formula & symmetry & theory & remark & formation energy [eV per atom] & measured \\
\hline
Ca2IrZnC & P4/mmm & HSE06 & - & -0.29 & - \\
Zr4AsC2S & P-6m2 & HSE06 & doubtful: it includes the strain energy of another functional's geometry & -1.36 & - \\
Mg4SeTe3 & Cmmm & PET-OMat-S (machine-learned potential) & - & -0.89 & - \\
orthorhombic B4ScY & Immm & vdW-DF-cx & doubtful: it includes the strain energy of another functional's geometry & -0.75 & - \\
HfTa2C3 & P-3m1 & LDA & - & -0.58 & - \\
grossite (calcium dialuminate) & - & mBEEF & - & -3.40 & formation enthalpy -3999 kJ/mol (grossite, 298 K) \\
SnCd2Te3 & Pmn21 & LDA & doubtful: it includes the strain energy of another functional's geometry & -0.20 & - \\
tetragonal Au2BaP2 & I4/mmm & TM & doubtful: it includes the strain energy of another functional's geometry & -0.44 & - \\
LaRh2B2N & I4/mmm & LAK & - & -1.01 & - \\
cubic Au3NaTe4Ti & P-43m & HSE06 & doubtful: it includes the strain energy of another functional's geometry & -0.52 & - \\
tetragonal beryllium telluride (BeTe) & P42/mnm & PET-OMAD-S (machine-learned potential) & - & -0.29 & - \\
tetragonal GaIr2Sc3 & P4/mmm & LAK & - & -1.02 & - \\
TiSeTe & P63mc & r2SCAN & doubtful: it includes the strain energy of another functional's geometry & -1.06 & - \\
rhombohedral ordered AlP0.25As0.5Sb0.25 & R3m & r2SCAN & - & -0.52 & - \\
Mg5Zn & P-62m & r2SCAN & - & 0.00 & - \\
monoclinic HfSSe3Sn & Cm & r2SCAN+D3(BJ) & - & -1.07 & - \\
trigonal C3MoSiTi & P3m1 & optB88-vdW & - & 0.01 & - \\
trigonal CdF6InW & P312 & LAK & doubtful: it includes the strain energy of another functional's geometry & -2.25 & - \\
tetragonal ordered MgHf0.5Zr0.5Au2 & P4/mmm & r2SCAN & - & -0.62 & - \\
tetragonal AlKO4Sn & I-4 & LDA & doubtful: it relaxed to a cell whose proportions differ from the given one's by over 8% & -2.37 & - \\
cubic HfPtSi & F-43m & r2SCAN & - & -1.13 & - \\
cubic ordered Cs0.5K0.5TaO3 & Fm-3m & BLYP & doubtful: it includes the strain energy of another functional's geometry & -2.71 & - \\
rhombohedral Mo3Pt2Ta3 & R32 & r2SCAN & - & -0.34 & - \\
tetragonal ordered Cs0.5Rb0.5NaS & P4mm & LDA & - & -1.20 & - \\